With WC, we obtain for TaTi3C4 (Pm-3m) a density of states within about 0.4 eV of the Fermi energy of 0.264 states/eV per atom.

With DFT-PBEsol, we obtain for Li substituting for Pd in PdAl$_2$ (Fm$\bar{3}$m, No. 225) (1/8 substitution) a density of states within about 0.4 eV of the Fermi energy of 0.391 states/eV per atom.

With DFT (LDA), we obtain for Mn substituting for Cr (next to 8 Cr) in V$_3$Cr$_4$ (R$\bar{3}$, No. 148) (1/16 substitution) a density of states within about 0.4 eV of the Fermi energy of 0.803 states/eV per atom.

Calculations on Sb substituting for As (9-fold site) in SrRh$_6$As$_4$ (P$\bar{6}$m2, No. 187) (1/12 substitution) with DFT-PBEsol yield a density of states within about 0.4 eV of the Fermi energy of 0.481 states/eV per atom.

Calculations on CaCo6Sb4 (P-6m2) with DFT-PBEsol yield a density of states within about 0.4 eV of the Fermi energy of 0.824 states/eV per atom, a spin polarisation in the vicinity of the Fermi level of -5.94 % and a largest single-site spin moment (m$_{max}$) of 0.205 μB.

Calculations on Mn substituting for Fe in FePd$_2$Au (P4/mmm, No. 123) (1/8 substitution) with DFT-PBEsol yield a density of states within about 0.4 eV of the Fermi energy of 0.706 states/eV per atom, a spin polarisation in the vicinity of the Fermi level of -46.83 %, a total magnetization of the cell of 29.61 μB and a largest single-site spin moment (m$_{max}$) of 3.694 μB.

With DFT-r2SCAN, we obtain for P substituting for N (site 2 of 3) in Ti$_7$C$_2$N$_5$ (C2/m, No. 12) (P doping level: 20%) a density of states within about 0.4 eV of the Fermi energy of 0.397 states/eV per atom.

With DFT-r2SCAN, we obtain for Si substituting for Al in V$_6$MoAl (Amm2, No. 38) (1/4 substitution) a density of states within about 0.4 eV of the Fermi energy of 1.044 states/eV per atom.